formula, case, method, remark, intensity-weighted mean harmonic frequency [cm^-1]
alpha-cristobalite SiO2 (101) surface carrying 4.9 × 10¹⁴ single silanols/cm², "band of the Si-O stretch of OH bonded to Si (mixed with the motion of the slab's own bonds; bend of OH bonded to Si; the lower in wavenumber of 2 such; 2 modes per cell) at the reacting site after the step O-Hf(C5H5)2Cl* + H2O → O-Hf(C5H5)2(OH)* + HCl (earlier: HfCp2Cl2 binds at O-H and loses Cl as HCl), 1.6 nm² surface cell", DFT-PBEsol, such values missed their lab check in r2SCAN+rVV10; another conformer than in r2SCAN+rVV10; the product may have lower forms, 889